First-principles data

## wurtzite GaN (space group P63mc), B on Ga's site next to Mn on Ga's site, charge +1, spin 3/2, about C1 symmetry, nucleus: Ga with 4 N at 1.94 to 1.98 Å, 3.12 Å from the atom with the most spin
HSE06 hybrid DFT results
remark: the isotropic part lacks core polarization
gallium-69 contact hyperfine constant: 27.1 MHz
dipolar hyperfine coupling T(⁶⁹Ga) (A∥ = A$_{iso}$ + 2T): 1.55 MHz